First-principles data

crystal & space group & system & functional & remark & result \\
\hline
(0001) SmNb$_{4}$S$_{8}$ surface & P6$_{3}$/mmc, hexagonal & - & RPBE & - & adsorption energy of CO calculated with the RPBE functional -0.50 eV \\
(1 1 0) ZnAlCrS$_{4}$ surface & Imma, orthorhombic & slab: large & RPBE & - & adsorption energy of CO calculated with the RPBE functional -0.54 eV \\
Mg14Rh6IrCu21 & R-3 & - & RPBE & −1.76 eV on another face & adsorption energy of CO calculated with the RPBE functional -2.41 eV \\
MgCuGa2 & Pnma & (110) surface & RPBE & relaxed again to a volume 8% larger than its try's & adsorption energy of CO calculated with the RPBE functional -0.50 eV; RPBE-calculated carbon adsorption energy ΔE_C* 3.36 eV; E$_{ads}$(C) − E$_{ads}$(CO) (RPBE) 3.85 eV \\
TaNb2Ge2C2 & P63/mmc & (0001) surface, slab: large & RPBE & - & adsorption energy of CO calculated with the RPBE functional -0.07 eV \\
Ta2InC & R-3m & (0001) surface & RPBE & - & adsorption energy of CO calculated with the RPBE functional -0.01 eV \\
(1 3 0) TiPt$_{5}$Si surface & Cmcm, orthorhombic & - & RPBE & - & adsorption energy of CO calculated with the RPBE functional -1.32 eV \\
(0001) Ni$_{2}$In$_{2}$Sn surface & P3m1, trigonal & - & RPBE & - & adsorption energy of CO calculated with the RPBE functional -0.80 eV \\
(1 1 0) K$_{2}$NiO$_{2}$ surface & I4/mmm, tetragonal & - & RPBE & relaxed again to a volume 14% larger than its try's & adsorption energy of CO calculated with the RPBE functional -0.97 eV \\
Mg18Ni8ZnGaSb8Te12 & Pm & (001) surface & RPBE & - & adsorption energy of CO calculated with the RPBE functional -1.24 eV \\
(0001) Ta$_{3}$In$_{2}$C$_{2}$ surface & P-3m1, trigonal & slab: large & RPBE & - & adsorption energy of CO calculated with the RPBE functional -0.01 eV \\
(1 1 0) Ru$_{2}$GaAl surface & Fm-3m, cubic & - & RPBE & - & adsorption energy of CO calculated with the RPBE functional -1.91 eV \\
Pd6Ge2Te & P-62c & (10-12) surface & RPBE & - & adsorption energy of CO calculated with the RPBE functional -0.98 eV \\
Na$_{2}$HfTe$_{3}$ & C2/m, monoclinic & slab: large & RPBE & relaxed again to a volume 9% larger than its try's & adsorption energy of CO calculated with the RPBE functional -0.54 eV \\
(0 1 0) TcIrAl$_{3}$ surface & Cmcm, orthorhombic & - & RPBE & - & adsorption energy of CO calculated with the RPBE functional -0.76 eV \\
(0001) RbTiO$_{2}$ surface & R-3m, rhombohedral & - & RPBE & relaxed again to a volume 13% larger than its try's & adsorption energy of CO calculated with the RPBE functional -0.33 eV \\
(1 0 1) CuPdO$_{2}$ surface & Pmmm, orthorhombic & - & RPBE & - & adsorption energy of CO calculated with the RPBE functional -0.42 eV; adsorption energy of COOH calculated with the RPBE functional -0.72 eV; DFT-RPBE adsorption energy of CO relative to that of COOH 0.30 eV \\
Mg5Hf13N16 & P2/m & (001) surface, slab: large & RPBE & - & adsorption energy of CO calculated with the RPBE functional -0.41 eV \\
Sn2AsTe & P2/m & (001) surface & RPBE & - & adsorption energy of CO calculated with the RPBE functional -0.01 eV; adsorption energy of COOH calculated with the RPBE functional 0.16 eV; DFT-RPBE adsorption energy of CO relative to that of COOH -0.16 eV \\
CoCu$_{2}$Ga$_{7}$ & P4/mnc, tetragonal & slab: large & RPBE & −0.90 eV on another face & adsorption energy of CO calculated with the RPBE functional -1.93 eV \\
(0 0 1) Cu$_{4}$Zr$_{3}$Te$_{6}$ surface & C2/m, monoclinic & slab: large & RPBE & - & adsorption energy of CO calculated with the RPBE functional -0.01 eV \\
(0 0 1) Ir$_{4}$Ga surface & I4/mmm, tetragonal & - & RPBE & - & adsorption energy of CO calculated with the RPBE functional -0.23 eV \\
Mo6AlSi & Pm-3 & - & RPBE & −1.92 eV and −1.72 eV on other faces & adsorption energy of CO calculated with the RPBE functional -1.93 eV \\
Ru2SnP2 & I4/mmm & (001) surface & RPBE & - & adsorption energy of CO calculated with the RPBE functional -0.02 eV; adsorption energy of COOH calculated with the RPBE functional -0.23 eV; DFT-RPBE adsorption energy of CO relative to that of COOH 0.21 eV \\
Mg6Ni16P7 & Fm-3m & - & RPBE & −1.86 eV on another face & adsorption energy of CO calculated with the RPBE functional -1.54 eV \\
(10-12) Nb$_{5}$N$_{6}$ surface & P6$_{3}$/mcm, hexagonal & - & RPBE & - & adsorption energy of CO calculated with the RPBE functional -0.94 eV \\
Rh3In6Te & Fmm2 & - & RPBE & - & adsorption energy of CO calculated with the RPBE functional -1.37 eV \\
(11-20) Chevrel-phase TmMo$_{6}$S$_{8}$ surface & - & - & RPBE & - & adsorption energy of CO calculated with the RPBE functional -1.00 eV \\
(1 0 0) AgBi$_{2}$Te$_{4}$ surface & C2/m, monoclinic & - & RPBE & - & adsorption energy of CO calculated with the RPBE functional -0.01 eV; adsorption energy of COOH calculated with the RPBE functional -0.07 eV; DFT-RPBE adsorption energy of CO relative to that of COOH 0.06 eV \\
Ti2InN & P63/mmc & (10-10) surface, slab: large & RPBE & - & adsorption energy of CO calculated with the RPBE functional -1.14 eV \\
Sc$_{5}$Zr$_{2}$WN$_{8}$ & C2/m, monoclinic & - & RPBE & - & adsorption energy of CO calculated with the RPBE functional -1.43 eV \\
(1 0 1) TbNiSn surface & Pnma, orthorhombic & - & RPBE & - & adsorption energy of CO calculated with the RPBE functional -1.84 eV \\